DFT results

| compound | case | theory | remark | thermodynamic threshold energy at 0 K [eV] |
|---|---|---|---|---|
| the gas-phase dissociative ionization e⁻ + CH2C≡CH → C2H + CH2⁺ + 2 e⁻ | parent molecule: propargyl radical | PBE0-D3(BJ)//ωB97X-D3(BJ) | not checked against measurements | 16.92 |
| Cl atom elimination from TaCl₄(OH) upon gas-phase electron capture to leave the TaCl₃(OH)⁻ anion | - | B2GP-PLYP-D3(BJ)//ωB97X-D3(BJ) | not checked against measurements | 2.39 |